Simulation summary

AM05 gives Mn2SnTe4 (Cmmm) (remark: not the ground state; doubtful: it includes the strain energy of another functional's geometry) an E_form of -0.01 eV per atom.
SCAN+rVV10 predicts that FrInO₂ (No. 122) has an E_form of -1.70 eV per atom.
TM predicts that Cu₄GeS₃Se₅SiZn₂ (No. 1) (remark: doubtful: it includes the strain energy of another functional's geometry) has an E_form of -0.36 eV per atom.
MS-PBEl gives BrCd₂ClF₄Rb₂ (No. 107) an E_form of -2.00 eV per atom.